{"formula": "InAcO3", "sg": "Pnma, #62", "xc": "HSE06", "theoretical band gap [eV]": 3.9}